crystal, symmetry, case, functional, result
molybdenite (MoS2), "P63/mmc, no. 194", Ge atom occupying a Mo lattice site, HSE, minimum Ge–S interatomic distance in charge state -1 2.38 angstrom; displacement of Ge from the lattice site in charge state -1 0.05 angstrom; minimum Ge–S interatomic distance in charge state -2 2.38 angstrom; displacement of Ge from the lattice site in charge state -2 0.03 angstrom
1T-HfS2, P-3m1, Ge on Hf's site, r²SCAN+rVV10, minimum Ge–S interatomic distance in charge state +2 2.23 angstrom; displacement of Ge from the lattice site in charge state +2 0.80 angstrom; minimum Ge–S interatomic distance in charge state 0 2.43 angstrom; displacement of Ge from the lattice site in charge state 0 0.01 angstrom; minimum Ge–S interatomic distance in charge state -1 2.49 angstrom; displacement of Ge from the lattice site in charge state -1 0.01 angstrom